DFT results

TaHfGe in I4/mmm, no. 139 was studied in r2SCAN, where its volume per atom equals 18 Å3/atom.